First-principles data

- K3RbI4 (space group Cmmm, #65): vdW-DF3-opt1 calculated smallest direct gap 3.845 eV
- Hf3Ge4 (space group Cmcm): MS-B86bl calculated band gap 0.00 eV
- Fe4RuTi5 (space group P4/mmm, #123): r²SCAN volume 13.1 Å³/atom
- C10H8N2S2 (space group P2_1/c, #14), under 1.5 GPa pressure: DFT-LDA calculated band gap 2.60 eV
- Ga3Mn2 (space group P-3m1, #164), (0001) plane strained biaxially by -2.4%: PET-OMat-S (machine-learned potential) volume 15.0 Å³/atom
- Zr2MnCu (space group Immm): DFT-LDA (remark: doubtful: it includes the strain energy of another functional's geometry) energy relative to the P4/mmm order with 33% unlike pairs 19.40 meV/atom
- C8H6N2O2Te4 (space group P-1, #2), (010) plane strained biaxially by -3%: r²SCAN+D3(BJ)+SOC calculated band gap 0.00 eV
- Ni2Cu2RhAl (space group Imm2, #44): HISS (remark: doubtful: the average over energy may be far from the value at the Fermi level itself, and can even change the other way) density of states within about 0.2 eV of the Fermi level 0.417 states/eV per atom
- germanium(IV) sulfide (space group P4_2/nmc, #137), under 4 GPa pressure: r²SCAN mean electron effective mass 0.24 m_e
- SbSe2 (space group C2/m), -1% biaxial strain in the (001) plane: r²SCAN+D3(BJ) volume 27.2 Å³/atom
- AlRu5Ti4 (space group P4/mmm, #123), +1.2% uniaxial strain parallel to [100]: SevenNet-l3i5 (machine-learned potential) energy relative to the unstrained cell 1.508 meV/atom, uniaxial stress, positive in tension 2.776 GPa
- Pt3SeS3Te2 (space group P3m1), P3m1 order with 0% unlike pairs: r²SCAN+D3(BJ) density of states within about 0.4 eV of the Fermi level 0.260 states/eV per atom, energy relative to the P3m1 order with 33% unlike pairs 6.797 meV/atom